Simulation summary

| compound | symmetry | case | functional | remark | total-energy difference E − E(ordered P2/m) [meV/atom] |
|---|---|---|---|---|---|
| orthorhombic HgSn2PbTe4 | #65 | - | PET-OMat-S (machine-learned potential) | - | 1.903 |
| orthorhombic InLaCa2S4 | #65 | - | RPA@r²SCAN | - | -14.09 |
| orthorhombic Y4SiPTeSe | #74 | C2/m site ordering, fraction of unlike pairs = 50% | r²SCAN+SOC | doubtful: it includes the strain energy of another functional's geometry | 2.007 |
| Ba2SrCdTe4 | Imma | Imma order with 62% unlike pairs | LDA | doubtful: it includes the strain energy of another functional's geometry | 12.56 |
| Ca2AgSbS4 | Imma | Imma order with 62% unlike pairs | LDA (VWN) | doubtful: it includes the strain energy of another functional's geometry | -21.41 |
| orthorhombic Fe2MnSiGe | #25 | - | HSEsol | doubtful: it includes the strain energy of another functional's geometry | -0.966 |
| monoclinic Co2Lu2Y2Mg3 | #12 | C2/m site ordering, fraction of unlike pairs = 42% | r²SCAN+rVV10 | doubtful: it includes the strain energy of another functional's geometry | -8.179 |
| orthorhombic Ga3Sc5N8 | #65 | - | RPA@r²SCAN | - | 8.426 |
| monoclinic YLiI4 | #12 | - | HSE06+D3 | - | 40.17 |
| CoPtSe4 | P1 | - | PET-OMat-S (machine-learned potential) | doubtful: it includes the strain energy of another functional's geometry | 0.614 |
| triclinic Sr4PSbICl | #2 | ordered variant in P-1 | GGA-PBEsol | - | -4.680 |
| orthorhombic SnAu4GeSb2 | #65 | - | r²SCAN | doubtful | -3.124 |
| orthorhombic PtLa4SeS2 | #74 | Imma site ordering, fraction of unlike pairs = 62% | MS0 | doubtful: it includes the strain energy of another functional's geometry | 6.523 |
| orthorhombic TaZrMg2N4 | #65 | - | RPA@r²SCAN | - | -23.41 |
| triclinic TiHfMg2N4 | #1 | - | r²SCAN-L | doubtful: it includes the strain energy of another functional's geometry | -4.937 |
| orthorhombic Pb2CaSrTe4 | #65 | - | PET-OMat-S (machine-learned potential) | - | -24.18 |
| Cs2CaSnO4 | P-1 | P-1 order | r²SCAN | - | -17.33 |
| orthorhombic Sn2PbMgTe4 | #74 | Imma site ordering, fraction of unlike pairs = 46% | GAM | - | 0.030 |
| orthorhombic Y4SiGeTe2 | #74 | Imma site ordering, fraction of unlike pairs = 46% | optB88-vdW | doubtful: it includes the strain energy of another functional's geometry | 2.400 |
| orthorhombic ScY2LaP4 | #65 | - | PET-OMat-S (machine-learned potential) | - | -30.32 |